Simulation summary

1. ZnTe in F-43m: GGA-PBEsol calculated width of the largest electronic gap close to E_F 1.233 eV, calculated energy gap between occupied and unoccupied states 1.233 eV; vs experiment: band gap 2.25 eV (zinc blende)
2. HgN2 in C2/m, no. 12: r²SCAN electron band mass 0.22 mₑ
3. Pt8Sb in C2/m, no. 12: PET-OMat-S (machine-learned potential) average volume per atom 16.1 Å3/atom
4. TaNbCAs in P-6m2, no. 187, Ga substituting for As (Ga_As) (next to 6 Nb), substituted fraction x = 1/8: r²SCAN cell parameter a 3.328 angstrom, lattice parameter c 11.92 angstrom, average nearest-neighbor distance at the 6-coordinate dopant site 2.703 angstrom, volumetric strain based on volume per atom -0.063 %
5. CrNi2(001) slab in I4/mmm, no. 139, 10.7-Å-thick slab: BLYP vacuum work function 4.18 eV
6. Fe3Ga in Pm-3n: r²SCAN cell parameter a 4.620 angstrom
7. α-AgVO3 in C2/c, (001) surface, 10.6 Å film: HISS calculated VBM–CBM gap 3.94 eV
8. rock-salt ThN in Fm-3m, (001) surface, 12.8 Å film: r²SCAN ⟨d_NN⟩ 2.510 angstrom, film thickness (nucleus to nucleus) 10.25 angstrom, shortest interatomic distance d_min 2.432 angstrom
9. Zr2N(110) slab in I41/amd, no. 141, 7.9-Å-thick slab: vdW-DF vacuum work function 2.74 eV
10. orthorhombic MgGeN2, vanadium substituting for Ge, substituted fraction x = 1/8: HSE cell parameter a 5.521 angstrom, b 6.590 angstrom, lattice parameter c 5.163 angstrom, average nearest-neighbor distance at the 4-coordinate dopant site 1.871 angstrom, volumetric strain based on volume per atom 0.376 %
11. Rh7Al in Fm-3m, no. 225, Pd substituting for Rh (Pd_Rh) (next to 2 Al and 10 Rh), substituted fraction x = 1/28: PET-OMat-S (machine-learned potential) substitution energy E_sub 0.09 eV
12. La3Zn2Sn2(010) slab in Immm, no. 71, 9.0-Å-thick slab: GGA-PBEsol density of states N(E) averaged over approximately E_F ± 0.2 eV 1.008 states/eV per atom